tetragonal Y5Ga2Al (I4/mcm, tetragonal) by r2SCAN -> Y 4d orbital occupancy per atom 1.9, barycentre of the filled part of the Y 4d band referenced to the Fermi energy -1.52 eV, Ga 4s orbital occupancy per atom 1.1, barycentre of the filled part of the Ga 4s band referenced to the Fermi energy -6.35 eV, Ga 4p orbital occupancy per atom 2.6, barycentre of the filled part of the Ga 4p band referenced to the Fermi energy -1.73 eV
tetragonal ordered LaMg0.5Zn1.5Pd2 (P-4m2, tetragonal) by r2SCAN -> La 5d orbital occupancy per atom 2.2, barycentre of the filled part of the La 5d band referenced to the Fermi energy -2.40 eV, La 4f orbital occupancy per atom 0.2, barycentre of the filled part of the La 4f band referenced to the Fermi energy -1.98 eV, Pd 4d orbital occupancy per atom 9.5, barycentre of the filled part of the Pd 4d band referenced to the Fermi energy -3.27 eV
MnPdPtCu (F-43m) by r2SCAN -> Cu 3d orbital occupancy per atom 9.8, barycentre of the filled part of the Cu 3d band referenced to the Fermi energy -2.30 eV
hexagonal Y5Pb3 (P63/mcm, hexagonal) by r2SCAN -> Y 4d orbital occupancy per atom 2.0, barycentre of the filled part of the Y 4d band referenced to the Fermi energy -1.64 eV, Pb 6s orbital occupancy per atom 1.5, barycentre of the filled part of the Pb 6s band referenced to the Fermi energy -8.95 eV, Pb 6p orbital occupancy per atom 3.2, barycentre of the filled part of the Pb 6p band referenced to the Fermi energy -2.18 eV